{"compound": "TiO2(B)", "system": "+1.2% biaxial strain parallel to (010)", "lab value": "TiO2 (TiO2 (B), C2/m): band gap = 3.0 eV (n-type)", "method": "GLLB-SC", "computed band gap [eV]": 5.0}